First-principles data

We ran r2SCAN+rVV10 on Zr4AsTe5 in C2/m and found that its mean atomic volume is 27.4 Å³ per atom.